First-principles data

Crystal, Case, Functional, Remark, Result
amorphous Al2O3 film surface with an areal OH density of 7.2/nm², "reaction O-H* + MoOCl4 → O-MoOCl3* + HCl at a full inhibitor layer of aniline (bound by aniline + OH* → C6H6N* + H2O; 4.5 per nm²), surface cell area 1.11 nm², p = 10 Pa", transition-state theory on HSE06-D3(BJ)//r2SCAN+rVV10, "not checked against measurements; from a constrained structure, not a true saddle; one patch of a glass that a learned potential made; the slab has a lower form; with estimated vibrations", "base-10 logarithm of the reactive sticking coefficient, 400 °C -21.2"
clean Mo(110), "reaction Mo(NMe2)4 → C8H23MoN4* + H* (by C-H scission; Mo(NMe2)4 = tetrakis(dimethylamido)molybdenum) at a full inhibitor layer of bis(dimethylamino)dimethylsilane (bound by SiMe2(NMe2)2 → SiC6H17N2* + ½ H2; 2.0 per nm²), surface cell area 1.54 nm², p = 10 Pa", transition-state theory on optB88-vdW//r2SCAN+rVV10, "not checked against measurements; the inhibitors move aside, over an unknown barrier; with estimated vibrations", "base-10 logarithm of the reactive sticking coefficient, 250 °C -17.6"
bare Ru(0001), "reaction OctSH → C8H17S* + H* (by S-H scission; OctSH = 1-octanethiol), 1.57 nm² cell, gas at 10 Pa", transition-state theory on rev-vdW-DF2//r2SCAN+rVV10, this method missed its lab check on sticking probabilities; an upper limit; no saddle was found, "base-10 logarithm of the reactive sticking coefficient, 250 °C 0.0"
pristine TiN(100), "reaction Mo(MeCp)(CO)2(NO) → O* + C8H7MoNO2* (Mo(MeCp)(CO)2(NO) = dicarbonyl(methylcyclopentadienyl)(nitrosyl)molybdenum) at a full inhibitor layer of acetylacetone (enol) (bound by Hacac → C5H7O2* + ½ H2; 3.4 per nm²), surface cell area 1.78 nm², p = 10 Pa", transition-state theory on optB88-vdW//r2SCAN+rVV10, not checked against measurements; with estimated vibrations, "base-10 logarithm of the reactive sticking coefficient, 250 °C -19.1"
gas-phase reaction Ru(EtCp)2 + Si(OH)(NH2)3 → Ru(OSi(NH2)3)(EtCp) + EtCpH, second reactant: a molecular model of a silanol on nitride; surface modeled: silicon nitride; EtCpH: 1-ethylcyclopentadiene, transition-state theory with Eckart tunneling on ωB97M-V//ωB97X-D3(BJ), "not checked against measurements; another of the model's groups binds in the highest saddle, which may lie too low; part of the path wasn't followed, so the barrier may be higher", "log₁₀ reaction probability per collision (100 °C, high-pressure limit) -30.5; log₁₀ reaction probability per collision (200 °C, high-pressure limit) -25.6; log₁₀ reaction probability per collision (300 °C, high-pressure limit) -22.3; log₁₀ reaction probability per collision (400 °C, high-pressure limit) -20.1"
gas-phase abstraction Ir(EtCp)(chd) + CH3 → Ir(cyclo[C(CH2CH2)CHCHCHCH])(chd) + CH4, "chd: 1,3-cyclohexadiene", transition-state theory with Eckart tunneling on ωB97M-V//ωB97X-D3(BJ), not checked against measurements, "log₁₀ reaction probability per collision (100 °C, high-pressure limit) -11.3; log₁₀ reaction probability per collision (200 °C, high-pressure limit) -10.0; log₁₀ reaction probability per collision (300 °C, high-pressure limit) -9.1; log₁₀ reaction probability per collision (400 °C, high-pressure limit) -8.4"
gas-phase ligand-exchange reaction RuCl2(CO)3 + BH3 → RuHCl(CO)3 + BH2Cl, -, transition-state theory with Eckart tunneling on ωB97M-V//ωB97X-D3(BJ), "not checked against measurements; in ωB97M-V at 300 °C it's limited by collisions, so only an upper bound; overstated, as the saddle lies below the reactants", "log₁₀ reaction probability per collision (100 °C, high-pressure limit) 0.0; log₁₀ reaction probability per collision (200 °C, high-pressure limit) 0.0; log₁₀ reaction probability per collision (300 °C, high-pressure limit) 0.0; log₁₀ reaction probability per collision (400 °C, high-pressure limit) 0.0"
amorphous SiO2 with 4.1 OH per nm², "reaction [C4H12NSi]* + Ru(cymene)(chd) → [C4H12NSi]Ru(cymene)* + chd (Ru(cymene)(chd) = (1,3-cyclohexadiene)(p-cymene)ruthenium) at a full inhibitor layer of bis(dimethylamino)dimethylsilane (bound by SiMe2(NMe2)2 + H* → SiC4H12N* + C2H7N; 2.1 per nm²), 1.45 nm² cell, gas at 10 Pa", transition-state theory on r2SCAN+rVV10, not checked against measurements; no saddle was found; one patch of a glass that a learned potential made; the products lie above the transition state; the slab has a lower form; with estimated vibrations, "base-10 logarithm of the reactive sticking coefficient, 250 °C -29.6"
clean W(110), "reaction SiH(NMe2)3 → Si(NMe2)3* + H* (SiH(NMe2)3 = tris(dimethylamino)silane) at a full inhibitor layer of butanethiol (bound by BuSH → C4H9* + S* + ½ H2; 2.7 per nm²), less one molecule per cell,, surface cell area 1.48 nm², p = 10 Pa", transition-state theory on optB88-vdW//r2SCAN+rVV10, "not checked against measurements; the inhibitors move aside, over an unknown barrier; with estimated vibrations", "base-10 logarithm of the reactive sticking coefficient, 250 °C 0.0"
addition channel of the gas-phase MoOCl3 + H2 reaction leading to MoH(OH)Cl3, -, transition-state theory with Eckart tunneling on ωB97M-V//ωB97X-D3(BJ), not checked against measurements; may be far slower at low pressure, "log₁₀ reaction probability per collision (100 °C, high-pressure limit) -26.0; log₁₀ reaction probability per collision (200 °C, high-pressure limit) -21.5; log₁₀ reaction probability per collision (300 °C, high-pressure limit) -18.5; log₁₀ reaction probability per collision (400 °C, high-pressure limit) -16.4"
gas-phase ligand-exchange pathway from SiCl(CH3)3 + SiH3N(CH3)2 to SiCl(CH3)2(N(CH3)2) + SiH3CH3, -, transition-state theory with Eckart tunneling on ωB97M-V//ωB97X-D3(BJ), not checked against measurements, "log₁₀ reaction probability per collision (100 °C, high-pressure limit) -31.5; log₁₀ reaction probability per collision (200 °C, high-pressure limit) -26.5; log₁₀ reaction probability per collision (300 °C, high-pressure limit) -23.1; log₁₀ reaction probability per collision (400 °C, high-pressure limit) -20.8"
gas-phase reaction CoCp(CO)2 + Si(CH3)(OSiH3)3 → Co(CH3)(CO)2 + Si(OSiH3)3(cyclo[CHCHCHCHCH]), second reactant: a molecular model of a methyl; surface modeled: a low-k organosilicate, transition-state theory with Eckart tunneling on ωB97M-V//ωB97X-D3(BJ), "not checked against measurements; needs a change of spin, so may be far slower", base-10 logarithm of the probability of reaction per collision on the triplet surface at 100 °C in the high-pressure limit -39.7; base-10 logarithm of the probability of reaction per collision on the triplet surface at 200 °C in the high-pressure limit -32.7; base-10 logarithm of the probability of reaction per collision on the triplet surface at 300 °C in the high-pressure limit -28.1; base-10 logarithm of the probability of reaction per collision on the triplet surface at 400 °C in the high-pressure limit -24.8
gas-phase ligand-exchange reaction IrCl3 + Zn(C2H5)2 → Ir(C2H5)Cl2 + Zn(C2H5)Cl, -, transition-state theory with Eckart tunneling on ωB97M-V//ωB97X-D3(BJ), "not checked against measurements; overstated, as the saddle lies below the reactants; strong spin-orbit coupling is left out", "log₁₀ reaction probability per collision (100 °C, high-pressure limit) 0.0; log₁₀ reaction probability per collision (200 °C, high-pressure limit) -0.1; log₁₀ reaction probability per collision (300 °C, high-pressure limit) -0.5; log₁₀ reaction probability per collision (400 °C, high-pressure limit) -1.3"
"amorphous MoO3, OH coverage 4.1 nm⁻² (native MoOx model)", "reaction O-H* + Hf(MeCp)2Me(OMe) → O-Hf(MeCp)2Me* + MeOH (Hf(MeCp)2Me(OMe) = methoxo(methyl)bis(methylcyclopentadienyl)hafnium), surface cell area 1.46 nm², p = 10 Pa", transition-state theory on r2SCAN+rVV10, "this method missed its lab check on sticking probabilities; a lower, reacted state exists; an upper limit; from a constrained structure, not a true saddle; one patch of a glass that a learned potential made; with estimated vibrations", "base-10 logarithm of the reactive sticking coefficient, 250 °C -0.2"
amorphous HfO2 with 6.7 OH per nm², "reaction O-H* + Hf(NMe2)4 → O-Hf(NMe2)3* + HNMe2 (Hf(NMe2)4 = tetrakis(dimethylamido)hafnium) at a full inhibitor layer of butanethiol (bound by BuSH + OH* → C4H9S* + H2O; 3.3 per nm²), 1.19 nm² cell, gas at 10 Pa", transition-state theory on rev-vdW-DF2//r2SCAN+rVV10, not checked against measurements; no saddle was found; one patch of a glass that a learned potential made; the products lie above the transition state; with estimated vibrations, "base-10 logarithm of the reactive sticking coefficient, 250 °C -9.6"
gas-phase ligand-exchange reaction Rh(CH2CHCH2)3 + SiH2Cl2 → Rh(CH2CHCH2)2Cl + SiH2ClCH2CHCH2, -, transition-state theory with Eckart tunneling on ωB97M-V//ωB97X-D3(BJ), "not checked against measurements; part of the path wasn't followed, so the barrier may be higher", "log₁₀ reaction probability per collision (100 °C, high-pressure limit) -15.8; log₁₀ reaction probability per collision (200 °C, high-pressure limit) -13.8; log₁₀ reaction probability per collision (300 °C, high-pressure limit) -12.5; log₁₀ reaction probability per collision (400 °C, high-pressure limit) -11.5"